Computed values

When Mo6 Nb3 W1 (Amm2) is calculated with DFT-PBEsol (remark: doubtful: it relaxed to a cell whose proportions differ from the given one's by over 8%), the K<sub>0</sub> is 256 GPa. We ran DFT (LDA) on InAl3N2As2 (P3m1) and found that its K<sub>0</sub> is 102 GPa. We ran DFT-PBEsol on TiNb2WN4 (P3m1) and found that its K<sub>0</sub> is 337 GPa. When Ag4 Al1 (Immm) is calculated with DFT-PBEsol, the K<sub>0</sub> is 118 GPa. We ran DFT-PBEsol on K2Ca2I5Br (Amm2) and found that its K<sub>0</sub> is 17 GPa. When Bi1 O2 Se1 Y1 (Cmcm) is calculated with DFT-PBEsol, the K<sub>0</sub> is 85 GPa. We ran hybrid DFT (HSE06) on Al4 Co1 Rh2 (R-3m) and found that its K<sub>0</sub> is 169 GPa. We ran DFT-PBEsol on Cd1 Mg1 S1 Se1 (P6<sub>3</sub>mc) and found that its K<sub>0</sub> is 53 GPa. We ran PET-MAD-S 1.6 (machine-learned potential) on Bi2 Cd1 N8 P2 Zn3 (P1) and found that its K<sub>0</sub> is 137 GPa. We ran MACE-MPA-0 (machine-learned potential) on Cs1 Mg1 Na1 O2 (C2/c) and found that its K<sub>0</sub> is 44 GPa. When Cd1 N1 Zr2 (Cmcm) is calculated with PET-OMat-S (machine-learned potential), the K<sub>0</sub> is 116 GPa. When ScZr4TiSi4 (P4/m) is calculated with PET-OMat-S (machine-learned potential), the K<sub>0</sub> is 123 GPa.